When Pd₄InGe (P-6m2, hexagonal) is calculated with PET-MAD-S 1.6 (machine-learned potential), the volume is 15.8 Å³ per atom.

We ran PBE+U on Sr₃MnVO₆ (R-3c, rhombohedral) and found that its volume is 14.0 Å³ per atom.

We ran PBE on ordered Hf₀.₅Ti₀.₅C (P4/mmm, tetragonal) and found that its volume is 11.5 Å³ per atom.

When Hf₄TaC₅ (I4/mmm, tetragonal) is calculated with MACE-MPA-0 (machine-learned potential), the volume is 12.2 Å³ per atom.